Simulation summary

At the HSE06 ΔSCF on r²SCAN+rVV10 geometries level, an N atom (in C4H13N2Si; bonded to H, C and Si; donating an H bond to N) of the adsorbed product of the step N-SiH2(NHtBu)* + NH2 → N-SiH(NH2)(NHtBu)* + H (earlier: SiH2(NHtBu)2 binds at N-H and loses NHtBu as tBuNH2) on β-Si3N4(0001) with 6.0 NH2 and 6.0 NH per nm² (coverage 0.67 per nm²) (remark: not checked against measurements; the product may have lower forms) shows a core-level N 1s binding-energy shift (relative to N bonded to H, C and Si in gaseous SiH2(NHtBu)2) of -1.57 eV.
According to r²SCAN ΔSCF, nitrogen at the oxygen position next to a copper interstitial in alpha-alumina in No. 167 (charge 0, atom: N with 4 Al at 1.85 to 1.97 Å and 1 Cu at 1.92 Å, part of the defect) (remark: such values missed their lab check) has a N 1s binding energy minus that of nitrogen substituting for oxygen in charge state -1 of 1.17 eV, an initial-state term of ΔE$_{B}$(N 1s) (reference: N on the O site, defect charge -1) of 1.43 eV and a final-state relaxation contribution to the N 1s BE shift (reference: N on the O sublattice at charge -1) of -0.26 eV.
At the LAK ΔSCF on r²SCAN geometries level, an N atom (bonded to 6 Ti at 2.15 to 2.17 Å; 3.0 Å from the defect's centre; 3.5 Å into the electrode from the electrode's outer plane that the polarization points away from) at O on N's site (3.5 Å into the electrode from the electrode's outer plane that the polarization points towards) in a stack of o-Hf$_{0.5}$Zr$_{0.5}$O$_{2}$ layer with TiN(111) contacts on both sides and a surplus of 5.6 O atoms per nm² (remark: atoms' shifts narrowly missed their lab check; one small model of the interface; the oxide has a head-to-head domain wall) shows a N 1s core-level shift relative to the same atom in the defect-free structure of 0.06 eV.
According to r²SCAN ΔSCF on r²SCAN+rVV10 geometries, an N atom (in C6H20AlN3; bonded to H, 2 C and Al; donating an H bond to O; N-C 1.48 Å, N-Al 1.99 Å) of reacted Al(NMe2)3 (turned into C6H20AlN3 (with H2 from the slab, on O)) on OH-terminated α-quartz SiO$_{2}$(0001) with 9.7 OH nm⁻² as geminal silanols (surface coverage 0.70 nm⁻²) (remark: not checked against measurements; other products may be lower) has a shift in nitrogen 1s binding energy from that of N bonded to 2 C and Al in vapor-phase tris(dimethylamino)aluminum (TDMAA) of 3.06 eV, an initial-state part of the N 1s shift (relative to N bonded to 2 C and Al in gaseous Al(NMe2)3) of 3.46 eV and a final-state (screening) part of the N 1s shift (relative to N bonded to 2 C and Al in gaseous Al(NMe2)3) of -0.40 eV.
According to PBEsol ΔSCF on r²SCAN+rVV10 geometries, an N atom (bonded to 2 C, and to Zn of the surface) of intact adsorbed pyridine on (0001) face of wurtzite-structure ZnO after hydroxylation, carrying 5.6 OH bridges per nm² (surface coverage 0.92 nm⁻²) (remark: not checked against measurements; the slab has an unscreened polarization field; a bond of the surface opens; less sure, as electrons probably drifted into a level that the hole pulls down) has a CLS of N 1s relative to N bonded to 2 C in pyridine vapour of -1.04 eV.
According to PBEsol ΔSCF on r²SCAN+rVV10 geometries, an N atom (bonded to 2 C, and to Hf of the surface) of intact adsorbed pyridine on fluorinated monoclinic HfO2(001), with 7.6 bridging F per nm² (coverage 0.95 per nm²) (remark: not checked against measurements; one of several forms of this termination; the surface is metastable, as it has a lower form) has a CLS of N 1s relative to N bonded to 2 C in pyridine vapour of 0.93 eV.
According to r²SCAN ΔSCF on r²SCAN+rVV10 geometries, an N atom (in C6H18HfN3; bonded to 2 C and Hf, and to Ta of the surface; one of 2 alike) of the adsorbed product of the step Hf(NMe2)4 → Hf(NMe2)3* + NMe2* on bare Ta(110) surface (surface coverage 0.81 nm⁻²) (remark: not checked against measurements; the product may have lower forms) has a vacuum-referenced N 1s binding-energy shift (work function of the adsorbate-free surface added) vs. N bonded to 2 C and Hf in gas-phase tetrakis(dimethylamino)hafnium of 0.62 eV, an initial-state term of the nitrogen 1s core-level shift (CLS) after adding the adsorbate-free surface's work function, taking nitrogen bonded to 2 C and Hf in an isolated Hf[N(CH₃)₂]₄ molecule as zero of 2.71 eV and a final-state (screening) part of the N 1s shift (relative to N bonded to 2 C and Hf in gaseous Hf(NMe2)4, after adding the adsorbate-free surface's work function) of -2.09 eV.
According to PBEsol ΔSCF on r²SCAN+rVV10 geometries, an N atom (bonded to 2 C and Si, and to Zr of the surface) of intact adsorbed SiH2(NEt2)2 on clean monoclinic ZrO$_{2}$(-111) slab (surface coverage 0.75 nm⁻²) (remark: not checked against measurements) has a shift in N 1s binding energy relative to N bonded to 2 C and Si in the gas-phase SiH2(NEt2)2 molecule of -0.01 eV.